Calculated properties

amorphous SrTiO3, reaction Ti-O + H2 → Ti-H + H-O of one molecule with one Ti-O bond, at one 1.99 Å bond picked as typical, with the attacked Ti bonded to 5 O, and the leaving O to 2 Ti and 2 Sr at angles of 86°, 97° and 101° to the bond, before the molecule comes by r2SCAN+rVV10 (remark: a learned potential made the glass) -> Bader charge of the attacked Ti 2.22 e, Bader charge of the leaving O -1.30 e